First-principles data

1. monoclinic MgTi5N6 (C2/m), tungsten substitutional on titanium (site 3 of 3), on 1 of 15 sublattice sites: HSE near-Fermi-level density of states (DOS, window half-width ≈ 0.4 eV) 0.226 states/eV per atom
2. triclinic Pt5B2 (P-1), neutral vacancy on the boron sublattice, 28-atom simulation cell: r²SCAN near-Fermi-level density of states (DOS, window half-width ≈ 0.4 eV) 0.378 states/eV per atom
3. orthorhombic Rb2Cd5As4 (Cmcm), neutral vacancy on the cadmium sublattice (site 2 of 3), relative to the pure elements, supercell of 44 atoms: DFT-LDA (remark: doubtful: it includes the strain energy of another functional's geometry) E_f 1.3 eV
4. trigonal ordered Sn0.375Si0.625 (P3m1), neutral vacancy on the tin sublattice (next to 1 Si and 3 Sn), 32-atom simulation cell: GGA-PBEsol near-Fermi-level density of states (DOS, window half-width ≈ 0.4 eV) 0.246 states/eV per atom